Simulation summary

Task: estimate the r²SCAN+rVV10 shifted to the HSE06 gap result for C18H15BrNO3P in P-1, triclinic.
Answer: direct optical absorption onset E_onset at 1 μm⁻¹ 4.79 eV, theoretical E_onset − Eg 0.04 eV, direct optical absorption onset E_onset at 10 μm⁻¹ 4.95 eV, direct absorption coefficient at 589 nm 0.00 per μm and ideal solar cell efficiency for a 0.5 μm thick absorber with direct absorption only 0.0 %

Task: estimate the r²SCAN+rVV10 result for (NH4)4Rh(NO3)Cl6 in R32.
Answer: energy above the convex hull 97 meV/atom, cohesive energy of the solid 3.39 eV/atom and crystal density 2.26 g/cm^3

Q: What does r²SCAN give for PbGa2O4 in Ama2, orthorhombic?
A: The energy separation between the two highest valence bands is 0.24 eV.

Task: estimate the r²SCAN result for Mg5AuZn4 in P4/mmm, tetragonal.
Answer: volume-normalised absorption cross-section of a small spherical particle in water over 400–700 nm 7.8 μm²/μm³ and volume-normalised absorption cross-section of a small spherical particle in water over 700–1350 nm 1.1 μm²/μm³

Task: estimate the r²SCAN+rVV10 result for Ba5Sb2O2 in P4/mmm.
Answer: ratio of bulk modulus to shear modulus 2.45, longitudinal acoustic velocity 3.49 km/s, S-wave velocity VS 1.80 km/s, average acoustic velocity 2.01 km/s, Debye temperature TD 186 K and minimum lattice thermal conductivity κ_min 0.38 W/(m K)

Task: estimate the r²SCAN result for RbH3Cl4 in R-3c.
Answer: energy separation between the two highest valence bands 0.00 eV

Q: What does r²SCAN give for Ta4V2Au3C3 in C2/c?
A: The average net Bader charge per Ta atom is 1.62 e, the average net Bader charge per V atom is 1.32 e, the average net Bader charge per Au atom is -1.04 e and the average net Bader charge per C atom is -2.00 e.

Q: What does r²SCAN give for AgCu2F8 in P2_1/c, monoclinic?
A: The number of electrons in occupied 4d states per Ag atom is 9.2, the occupied Ag 4d band centre relative to the VBM is -2.11 eV, the number of electrons in occupied 3d states per Cu atom is 8.8, the occupied Cu 3d band centre relative to the VBM is -2.58 eV, the number of electrons in occupied 2p states per F atom is 5.6 and the occupied F 2p band centre relative to the VBM is -2.85 eV.